Calculated properties

Crystal & Symmetry & System & Theory & Remark & Result \\
\hline
layered LiNiO2 & R-3m & - & PBEsol & - & ⟨vF⟩ 1.603 10⁵ m/s; spin polarization near the Fermi level 99.90 %; largest local magnetic moment (spin contribution) 0.746 μB \\
LiCo2Sn & Fm-3m & at the lattice parameters of LiPd2Sn & LDA & - & ⟨vF⟩ 2.228 10⁵ m/s; largest local magnetic moment (spin contribution) 0.000 μB \\
Ti & P6/mmm & - & PBEsol & - & ⟨vF⟩ 2.334 10⁵ m/s \\
moncheite (PtTe2) & - & - & PBE+D3(BJ) & doubtful & ⟨vF⟩ 5.660 10⁵ m/s \\
WAl2 & Fm-3m & at the lattice parameters of TaAl2 & PBE & - & ⟨vF⟩ 3.378 10⁵ m/s \\
NiIn3 & Immm & - & PBEsol & doubtful & ⟨vF⟩ 8.626 10⁵ m/s \\
PbGe & P6_3mc & at the lattice parameters of SnGe & LDA & doubtful & ⟨vF⟩ 5.036 10⁵ m/s \\
HfZrN2 & P-6m2 & +3.6% uniaxial strain along [0001] & PBE & doubtful & ⟨vF⟩ 5.457 10⁵ m/s \\